r2SCAN molecular dynamics run on initially bare Si(100), with buckled dimers (p(2×2)), then modified (added HBr: 6.8 per nm²), recoil ejection of H from the surface, kick along the outward normal to the H atom, which has 1 H-Si bond to the surface and lies 1.61 Å below the highest atom, 1.18 nm² cell at 0 K, one trajectory after a recoil of 4.032 eV finished: magnetisation integrated within the H's atomic spheres at t = 31.17 fs = 0.38 μB